Calculated properties

Crystal  Space group  Theory  Result
cubic Ga16Ir7Ti6  Fm-3m, No. 225  DFT (r2SCAN)  rigidity modulus 58 GPa
monoclinic AsMgPSn(20-1) surface  Cc, No. 9  DFT (r2SCAN)  surface energy σ 0.73 J/m²